Calculated properties

alpha-Zn3V2O8 was studied in r2SCAN meta-GGA, where its density equals 4.91 g/cm³, its energy above competing phases equals 0 meV/atom and its cohesive energy equals 4.96 eV/atom. When Zn3V2O8 (Cmce) is measured, the density is 5000 kg/m³.
Within the Boltzmann equation for a metal (on r²SCAN's electron-phonon coupling, with PBEsol's spin-orbit correction), Sc2SbS [Pnma] is found to have a mean free path of electrons at 300 K in r2SCAN, with any correction for spin-orbit coupling of 8.4 nm, a phonon-limited resistivity at 300 K in r2SCAN, with any correction for spin-orbit coupling of 43.84 μΩ cm, a resistivity at 300 K of a square wire 8 nm wide in r2SCAN, with any correction for spin-orbit coupling of 65.4 μΩ cm, a Drude lifetime of the electrons at 300 K of 22.3 fs, a ratio of the highest to the lowest resistivity by direction in r2SCAN, with any correction for spin-orbit coupling of 2.80 and a phonon-limited resistivity at 300 K along the best direction in r2SCAN, with any correction for spin-orbit coupling of 33.55 μΩ cm.
rutile-type VF2 was studied in Meep, on r²SCAN with the gap of HSE06, where its wire-grid extinction ratio at 365 nm equals 0.0 dB and its wire-grid transmittance at 365 nm equals 96 %.
Within r2SCAN meta-GGA, the (112) surface of La3Ag2Zn2Si4 [Immm] is found to have a surface energy of 1.15 J/m2.